Calculated properties

Compound	Symmetry	System	Functional	Result
monoclinic NiTi	-	(001)-oriented surface, 4.6 Å film	HSE12s	mean density of states in a window of roughly ±0.2 eV centred on E_F 0.514 states/eV per atom
V2Pt2S3Se5	P1	-	r²SCAN+rVV10	length of lattice vector a 3.547 Å; length of lattice vector b 5.860 Å; length of lattice vector c 12.09 Å
CuLaO3	R-3c, #167	-	PBEsol+DMFT	largest long-lived d-shell local moment in the paramagnetic state 0.117 μB; maximum equal-time d-shell moment 0.941 μB
GaMn3N	Pm-3m, #221	In substituting for Ga, 1 in 7	PBEsol	length of lattice vector a 3.737 Å; avg. dopant–NN distance (12 neighbors) 2.696 Å; volume change per atom 1.178 %
Ca6OS7V	I4mm, #107	-	PBEsol	crystal density 2.631 g/cm^3; mean nearest-neighbor separation 2.516 Å; length of lattice vector a 7.794 Å; length of lattice vector c 11.05 Å; mean nearest-neighbor distance d_NN(O) 1.689 Å; mean nearest-neighbor distance d_NN(S) 2.577 Å
Cu2GeSe3	P31m	Si substituting for Ge, 1 in 6	vdW-DF	mean density of states in a window of roughly ±0.4 eV centred on E_F 0.439 states/eV per atom
ClHOTh	R-3m, #166	two-dimensional (2D) nanosheet, 2 layers	MACE-MPA-0+D3(BJ) (machine-learned potential)	energy of cleavage 0.39 J/m2
MgS2TeZn2	Imm2, #44	(100)-oriented surface, 10.0 Å film	PBEsol	electron affinity 3.56 eV